Calculated properties

formula; symmetry; system; method; remark; isotropic ²⁷Al HFCC [MHz]; ²⁷Al anisotropic hyperfine constant b (A∥ = a + 2b) [MHz]
α-Al2O3; R-3c; Mn on Al's site, charge -1, spin 5/2, about C3 symmetry, nucleus: Al with 6 O at 1.90 to 1.93 Å, 2.76 Å from the atom with the most spin; PBEsol on HSE06 geometries; the isotropic part lacks core polarization; -0.27; 0.85
aluminum nitride; -; V_Al–S_N center, charge +1, spin 3/2, about Cs symmetry, nucleus: Al with 4 N at 1.88 to 1.90 Å, 1.9 Å from the atom with the most spin, mean of 2 alike; HSE; "the ground state is unsure; the isotropic part lacks core polarization"; -8.39; 0.39